First-principles data

[hybrid DFT (HSE06)] K2Ni2C12O12·2H2O [P21/c]: computed band gap = 4.35 eV
[DFT (r2SCAN)] Al5Ag2Sr [Immm]: volume = 19.8 Å³ per atom
[revTPSS] Nb2RuB2 [P4/mnc]: magnetic moment = 0.00 μB per atom
[hybrid DFT (HSE06)] Ca4AsI5 [C2/m]: magnetic moment = 0.00 μB per atom
[r²SCAN+rVV10] Sc2PbP [R-3m]: bulk modulus = 78 GPa
[G₀W₀@r²SCAN (with r²SCAN's spin-orbit coupling added)] SnMgAsP [I212121]: computed least direct gap by G0W0 with spin-orbit coupling = 1.85 eV, computed excess of the least direct gap over the band gap by G0W0 with spin-orbit coupling = 0.00 eV
[DFT (r2SCAN)] cubic ZrMgF6: formation energy = -3.97 eV per atom
[DFT (r2SCAN)] ZrSi2-type HfGe2 (021): work function = 4.65 eV
[HSEsol] Sn8Be7CaSb16 [I-4]: formation energy = -0.04 eV per atom
[DFT (r2SCAN)] GaHf3C2 [P63/mmc], dilute Ru impurity: heat of solution of Ru = 0.60 eV, heat of solution of Ru at saturation = 1.92 eV, change of volume by one atom of Ru = -3.4 Å³
[r²SCANh] Nb12Ga3SbO36 [Cm]: formation energy = -2.63 eV per atom
[DFT (r2SCAN)] Cd2GeP4 [Pnma]: magnetic moment = 0.00 μB per atom
[DFT (r2SCAN)] In2SiTe6 [C2/c], (10-1) surface: surface energy = 0.09 J/m²
[band alignment in G0W0 (on r²SCAN's bands)] SnAg2Te2Se (100) [Cmc21]: ionisation energy by G0W0 = 5.58 eV, electron affinity by G0W0 at the most stable face = 5.21 eV
[r²SCANh] AlCdSbTe [R3m]: volume = 31.8 Å³ per atom
[DFT (r2SCAN)] MnPt8Ga7Sn8 [F-43m]: largest atomic moment = 4.19 μB, magnetisation = 0.00 T, size of the spin polarisation at Fermi level = 0.00 %, lead of parallel spins over the best other order = -5 meV per magnetic atom
[DFT (r2SCAN)] ScAuRa2O4 [P4/mmm]: volume = 18.4 Å³ per atom
[DFT (r2SCAN)] AlCr8Nb3 [R3m]: formation energy = 0.11 eV per atom
[r²SCAN+rVV10] Sc2TaRu5Si2 [P4/mbm]: magnetic moment = 0.00 μB per atom
[DFT (r2SCAN)] Pb7CuSn24Te32 [R3m]: computed band gap = 0.00 eV
[rev-vdW-DF2] Ti2SbSe6 [C2/m]: density = 5.32 g/cm³, energy above competing phases = 49 meV/atom, states at Fermi level = 0.32 per eV per atom
[DFT (r2SCAN)] Ni4LaB (10-10) [P6/mmm], no spin: surface energy = 1.81 J/m²
[BEEF-vdW, on RPBE's structures] Co3MnGe2 (0001) [P-3m1]: adsorption energy of O by BEEF-vdW = 0.75 eV
[DFT (r2SCAN)] Al(IO3)3 [P63]: bulk modulus = 40 GPa
[evGW0 from r²SCAN] Rh2HgS4 [Fd-3m]: least direct gap by evGW0 = 1.46 eV
[r²SCAN+rVV10, without spin-orbit coupling, at 300 K] Sm2C3N6 [C2/m]: density-of-states mass of the electrons = 2.45 mₑ, density-of-states mass of the holes = 3.62 mₑ
[r²SCAN+rVV10] Sc5SbTe4 [I4/m], neutral Te vacancy, Te-rich: formation energy = 3.06 eV
[r²SCAN+rVV10] ordered Mg0.25Cd0.5Zn0.25S (102) [I-42m]: surface energy = 0.64 J/m²
[DFT (r2SCAN)] Nb3Be3Ga2 [Cmcm], (010) surface: work function = 4.84 eV
[DFT (r2SCAN)] Ce4Rh4Si3 [C2/c]: computed band gap = 0.00 eV
[r²SCAN+rVV10] TaCsN2 [I-42d]: density = 6.79 g/cm³, energy above competing phases = -255 meV/atom, cohesive energy = 5.85 eV/atom
[r²SCAN+rVV10] Pt2Se3 [R-3m], neutral Se vacancy, Se-rich: formation energy = 2.07 eV